DFT results

Task: estimate the PBEsol+DMFT result for B20 NiSi (-2.4% strain applied along the [001] axis).
Answer: largest screened d-shell local moment in the paramagnetic phase 0.024 μB, maximum equal-time d-shell moment 0.963 μB and effective mass enhancement 1.113

Q: What does PBEsol+DMFT give for HfRh$_{4}$Zr [F$\bar{4}$3m, no. 216]?
A: The largest screened d-shell local moment in the paramagnetic phase is 0.067 μB, the maximum equal-time d-shell moment is 1.261 μB and the effective mass enhancement is 1.091.

Task: estimate the PBEsol+DMFT result for WMo2Co2 [I4mm].
Answer: largest screened d-shell local moment in the paramagnetic phase 0.665 μB, maximum equal-time d-shell moment 1.771 μB and effective mass enhancement 1.885

Task: estimate the PBEsol+DMFT result for CuNbPtRu [Pmmm, no. 47].
Answer: largest screened d-shell local moment in the paramagnetic phase 0.044 μB, maximum equal-time d-shell moment 1.705 μB and effective mass enhancement 1.092

Task: estimate the PBEsol+DMFT result for C$_{4}$HfNbSi$_{2}$ [P3m1, no. 156].
Answer: largest screened d-shell local moment in the paramagnetic phase 0.081 μB, maximum equal-time d-shell moment 1.606 μB and effective mass enhancement 1.036

Task: estimate the PBEsol+DMFT result for BaCaNi [P2$_{1}$/m, no. 11].
Answer: largest screened d-shell local moment in the paramagnetic phase 0.085 μB, maximum equal-time d-shell moment 0.887 μB and effective mass enhancement 1.151

Task: estimate the PBEsol+DMFT result for Ta2NbAsSb2 [Amm2].
Answer: largest screened d-shell local moment in the paramagnetic phase 0.052 μB, maximum equal-time d-shell moment 1.751 μB and effective mass enhancement 1.042

Q: What does PBEsol+DMFT give for L10 CoPt [P4/mmm, no. 123] (+2.4% strain applied along the [110] axis)?
A: The largest screened d-shell local moment in the paramagnetic phase is 1.429 μB, the maximum equal-time d-shell moment is 1.857 μB and the effective mass enhancement is 3.338.

Q: What does PBEsol+DMFT give for KBiNb2O6 [P4mm]?
A: The largest screened d-shell local moment in the paramagnetic phase is 0.222 μB, the maximum equal-time d-shell moment is 1.477 μB and the effective mass enhancement is 1.246.

Task: estimate the PBEsol+DMFT result for NiAlAs [F-43m] (on the lattice of NiAlP).
Answer: largest screened d-shell local moment in the paramagnetic phase 0.020 μB, maximum equal-time d-shell moment 0.926 μB and effective mass enhancement 1.068

Q: What does PBEsol+DMFT give for V$_{4}$WZr [F$\bar{4}$3m, no. 216] (at a pressure of 3 GPa)?
A: The largest screened d-shell local moment in the paramagnetic phase is 0.221 μB, the maximum equal-time d-shell moment is 1.876 μB and the effective mass enhancement is 1.186.

Task: estimate the PBEsol+DMFT result for Mn$_{2}$N [P6$_{3}$/mmc, no. 194] (under biaxial strain of +3.6% in the (0001) plane, other dimensions fixed).
Answer: largest screened d-shell local moment in the paramagnetic phase 0.628 μB, maximum equal-time d-shell moment 2.171 μB and effective mass enhancement 1.773

Task: estimate the PBEsol+DMFT result for MnNb$_{2}$Ta$_{2}$ [Fmmm, no. 69].
Answer: largest screened d-shell local moment in the paramagnetic phase 0.187 μB, maximum equal-time d-shell moment 1.859 μB and effective mass enhancement 1.127

Q: What does PBEsol+DMFT give for Mn3Si [Pm-3m]?
A: The largest screened d-shell local moment in the paramagnetic phase is 2.068 μB and the maximum equal-time d-shell moment is 2.709 μB.

Task: estimate the PBEsol+DMFT result for InO$_{2}$V [R$\bar{3}$m, no. 166].
Answer: largest screened d-shell local moment in the paramagnetic phase 1.903 μB and maximum equal-time d-shell moment 2.136 μB

Task: estimate the PBEsol+DMFT result for Fe$_{2}$LiSi [Fm$\bar{3}$m, no. 225].
Answer: largest screened d-shell local moment in the paramagnetic phase 0.945 μB, maximum equal-time d-shell moment 1.883 μB and effective mass enhancement 2.181

Q: What does PBEsol+DMFT give for HgPtTi [P4/nmm, no. 129]?
A: The largest screened d-shell local moment in the paramagnetic phase is 0.231 μB, the maximum equal-time d-shell moment is 1.626 μB and the effective mass enhancement is 1.190.

Task: estimate the PBEsol+DMFT result for S$_{8}$TiV$_{2}$Zr [C2/m, no. 12].
Answer: largest screened d-shell local moment in the paramagnetic phase 0.759 μB, maximum equal-time d-shell moment 1.877 μB and effective mass enhancement 1.574

Task: estimate the PBEsol+DMFT result for AuO$_{2}$Pd [R$\bar{3}$m, no. 166] (lattice fixed to that of PdGaO$_{2}$).
Answer: largest screened d-shell local moment in the paramagnetic phase 0.041 μB and maximum equal-time d-shell moment 0.802 μB

Q: What does PBEsol+DMFT give for MnP-type SV (+0.5% equibiaxial strain in (001))?
A: The largest screened d-shell local moment in the paramagnetic phase is 0.409 μB, the maximum equal-time d-shell moment is 1.886 μB and the effective mass enhancement is 1.495.

Q: What does PBEsol+DMFT give for IrRh [R$\bar{3}$m, no. 166]?
A: The largest screened d-shell local moment in the paramagnetic phase is 0.106 μB, the maximum equal-time d-shell moment is 1.292 μB and the effective mass enhancement is 1.100.

Task: estimate the PBEsol+DMFT result for GaMn [Pm$\bar{3}$m, no. 221].
Answer: largest screened d-shell local moment in the paramagnetic phase 2.902 μB and maximum equal-time d-shell moment 3.211 μB

Q: What does PBEsol+DMFT give for C$_{2}$SiTi [P3m1, no. 156]?
A: The largest screened d-shell local moment in the paramagnetic phase is 0.065 μB and the maximum equal-time d-shell moment is 1.460 μB.

Task: estimate the PBEsol+DMFT result for AlRu$_{2}$Si [Fm$\bar{3}$m, no. 225].
Answer: largest screened d-shell local moment in the paramagnetic phase 0.011 μB, maximum equal-time d-shell moment 1.376 μB and effective mass enhancement 1.117